Calculated properties

clean (110) facet of W, inhibitor layer of 2,2,6,6-tetramethyl-3,5-heptanedione (enol) (bound by Hthd → C11H19O2* + ½ H2), supercell area of 1.48 nm²
functional: RPBE//r²SCAN+rVV10
remark: r2SCAN+rVV10 missed its lab check on layers' densities and losses; this form may be reached only by further steps
reaction energy per added molecule (from 0 to 0.7 per nm²): -0.48 eV
reaction energy per added molecule (from 0.7 to 1.3 per nm²): -0.21 eV
reaction energy per added molecule (from 1.3 to 2 per nm²): 3.49 eV

a-SiO2 slab with 4.1 surface OH per nm², inhibitor layer of benzotriazole (bound by benzotriazole + OH* → C6H4N3* + H2O), supercell area of 1.45 nm²
functional: r²SCAN+rVV10
remark: this method missed its lab check on layers' densities and losses; one patch of a glass that a learned potential made; the full layer is unfavourable at 200 °C and 100 Pa; the slab has a lower form
reaction energy per added molecule (from 1.4 to 2.1 per nm²): 0.56 eV
reaction energy per added molecule (from 2.1 to 2.8 per nm²): 0.78 eV

clean (110) facet of Mo, inhibitor layer of thiophene (bound by thiophene → C4H4S*), supercell area of 1.54 nm²
functional: optB88-vdW//r²SCAN+rVV10
remark: r2SCAN+rVV10 missed its lab check on layers' densities and losses; a denser layer of further products may form
reaction energy per added molecule (from 2 to 2.6 per nm²): -3.83 eV

clean (111) facet of Cu, inhibitor layer of benzoic acid (bound by PhCOOH → C7H5O2* + ½ H2), supercell area of 1.48 nm²
functional: rev-vdW-DF2//r²SCAN+rVV10
remark: r2SCAN+rVV10 missed its lab check on layers' densities and losses
reaction energy per added molecule (from 0 to 0.7 per nm²): -0.62 eV
reaction energy per added molecule (from 0.7 to 1.3 per nm²): -0.78 eV
reaction energy per added molecule (from 1.3 to 2 per nm²): -0.82 eV
reaction energy per added molecule (from 2 to 2.7 per nm²): -0.90 eV
reaction energy per added molecule (from 2.7 to 3.4 per nm²): -0.91 eV
reaction energy per added molecule (from 3.4 to 4 per nm²): -1.12 eV